{"formula": "uncovered (0001) face of ruthenium", "case": "band of the antisymmetric deformation of CH3 bonded to Si (mixed with the antisymmetric deformation of CH3 bonded to Ru and Si; 2 modes per cell) at the reacting site after the step SiHMe3 → SiMe3* + H*, A_cell = 1.0 nm²", "xc": "DFT (PBEsol)", "remark": "such values missed their lab check in r2SCAN+rVV10; the product may have lower forms", "intensity-weighted centroid of the harmonic frequencies [cm^-1]": 1375}
{"formula": "m-ZrO2", "case": "Ge-Si pair (Ge_Zr–Si_Zr), charge 0, C1 symmetry, local vibrational mode: the highest of 2, mainly a stretch of O-Si", "xc": "PBEsol at r2SCAN's lattice", "remark": "its lab check passed, but had no case like this", "ν_harm [cm^-1]": 902}
{"formula": "cubic Y2O3", "case": "Ge-H pair (Ge_Y–H_i), charge +2, C1 symmetry, local vibrational mode: the 3rd highest of 3 found about its light atoms, a bend or wag of H across its bond to O", "xc": "PBEsol at r2SCAN's lattice", "ν_harm [cm^-1]": 916}
{"formula": "wurtzite GaN", "sg": "P63mc", "case": "B on Ga's site next to Mn on Ga's site, charge 0, C1 symmetry, local vibrational mode: the highest of 9", "xc": "r2SCAN meta-GGA", "remark": "may lie within the host's longitudinal optical band", "ν_harm [cm^-1]": 777, "harmonic wavenumber ν̃ after ¹¹B → ¹⁰B isotope substitution of the defect boron atom [cm^-1]": 796}